Simulation summary

Calculations on Y4Zr4N7 (P2/m) with r2SCAN yield a bulk modulus of 190 GPa.